First-principles data

[DFT (r2SCAN)] EuCa₃N₂I₂ in Pm, monoclinic: average Bader charge of Ca = 1.44 e, average Bader charge of Eu = 1.36 e, average Bader charge of N = -2.01 e, average Bader charge of I = -0.83 e
[DFT (r2SCAN)] AgSb₂S₄ in C2/c, monoclinic: average Bader charge of Ag = 0.51 e, average Bader charge of Sb = 1.37 e, average Bader charge of S = -0.81 e
[DFT (r2SCAN)] NiAu3 in I4/mmm: average Bader charge of Ni = 0.40 e, average Bader charge of Au = -0.13 e
[r²SCAN+rVV10] Mn₃Si₂Te₆ in P3̄1c, trigonal: average Bader charge of Mn = 1.01 e, average Bader charge of Si = 0.71 e, average Bader charge of Te = -0.74 e
[DFT (r2SCAN)] Ag₃Ba₂Ge in Pmm2, orthorhombic: average Bader charge of Ba = 1.28 e, average Bader charge of Ag = -0.58 e, average Bader charge of Ge = -0.83 e
[r²SCAN+U] FeCaTeO₆ in P3̄1c, trigonal: average Bader charge of Ca = 1.69 e, average Bader charge of Fe = 1.98 e, average Bader charge of Te = 3.43 e, average Bader charge of O = -1.18 e
[r²SCAN+rVV10] AuCuCs₂Br₂Cl₄ in I4/mmm, tetragonal: average Bader charge of Cs = 0.87 e, average Bader charge of Cu = 0.72 e, average Bader charge of Au = 0.73 e, average Bader charge of Br = -0.58 e, average Bader charge of Cl = -0.50 e
[DFT (r2SCAN)] In₂Au₂Sr in P4/nmm, tetragonal: average Bader charge of Sr = 1.46 e, average Bader charge of Au = -1.10 e, average Bader charge of In = 0.37 e